{"compound": "zincite (zinc monoxide)", "system": "Pb dopant on a Zn site, in the growth that favours it most, with chemical potentials relative to the elements of 0 eV for Pb and -0.79 eV for Zn", "method": "r²SCAN with HSE06 band edges", "remark": "not checked against measurements", "formation energy E_f of the defect with charge +2 for a Fermi level at the top of the valence band [eV]": -1.24, "formation energy E_f of the defect with charge +1 for a Fermi level at the top of the valence band [eV]": -0.25, "formation energy E_f of the defect with charge 0 for a Fermi level at the top of the valence band [eV]": 1.23, "formation energy with the Fermi level at midgap [eV]": 1.03}
{"compound": "tetragonal rutile tin(IV) oxide", "system": "interstitial H, in the growth that favours it most, with chemical potentials relative to the elements of -0.71 eV for H", "method": "r²SCAN with HSE06 band edges", "remark": "not checked against measurements", "formation energy E_f of the defect with charge +1 for a Fermi level at the top of the valence band [eV]": -1.92, "formation energy with the Fermi level at midgap [eV]": -0.50}